Simulation summary

r²SCAN predicts that stannite AZTS (face: (0 0 1)) has a share of the equilibrium shape on {001} of 20 %. r²SCAN+rVV10 predicts that kesterite copper zinc tin selenide [I4̄] has a share of the equilibrium shape on {001} of 0.0 %. r²SCAN gives Ga3 Ni2 Sr3 [C2/m] (face: (0 0 1)) a share of the equilibrium shape on {001} of 19 %. r²SCAN+rVV10 gives Cu2 Hg1 S4 Sn1 [I4̄2m] a share of the equilibrium shape on {001} of 19.9 %. r²SCAN+rVV10 predicts that Ga3 Nd1 Pt1 [I4̄m2] has a share of the equilibrium shape on {001} of 0.4 %. r²SCAN gives As1 Zr3 [P4₂/n] a share of the equilibrium shape on {001} of 3.8 %. GGA-PBEsol predicts that Co1 Li1 Sn4 [I4/mcm] (face: (0 0 1)) has a share of the equilibrium shape on {001} of 14.7 %. r²SCAN gives chalcopyrite copper aluminum selenide a share of the equilibrium shape on {001} of 0.0 %.